Calculated properties

In2S3 (space group R-3), at a temperature of 300 K; DFT-r2SCAN; 50% quantile of the κ_L-weighted phonon frequency distribution for a 100 nm grain size: 46 cm⁻¹; 90% quantile of the κ_L-weighted phonon frequency distribution for a 100 nm grain size: 126 cm⁻¹
Sn5Rh6B2 (space group P-62m), mobile holes (h⁺); r2SCAN + SOC (remark: The undoped crystal's own electrons and holes change the coefficient by 10 μV/K or more up to 10²¹ per cm³ at 300 K, up to 10²¹ at 600 K and up to 10²¹ at 900 K, and the second set's often at heavier doping and lower temperature too. Those values hang on the overlap, and on giving electrons and holes the same relaxation time. r2SCAN can close a real gap. HSE06 gives these bands no gap); Seebeck coefficient at 600 K and a carrier concentration of 1e+18 cm⁻³: 3 uV/K; Seebeck coefficient at 600 K and a carrier concentration of 1e+19 cm⁻³: 3 uV/K; Seebeck coefficient at 600 K and a carrier concentration of 1e+20 cm⁻³: 3 uV/K; Seebeck coefficient at 600 K and a carrier concentration of 1e+21 cm⁻³: 7 uV/K